{"formula": "amorphous indium zinc oxide with an atomic In:Zn ratio of 1:5", "case": "Zn atom (bonded to 4 O; 3.32 Å from the defect) at interstitial H (charge -1; as H on metal; nearest metals Zn at 1.6 Å, Zn at 1.7 Å, Zn at 2.4 Å, Zn at 2.5 Å and In at 3.1 Å)", "xc": "DFT (r2SCAN)", "remark": "such values missed their lab check; a learned potential made the glass; usually not the lowest form at this charge; the sign means little, as η is near 1", "electric quadrupole interaction constant C_Q(⁶⁷Zn) [MHz]": 25.4, "quadrupolar asymmetry parameter η_Q": 0.91}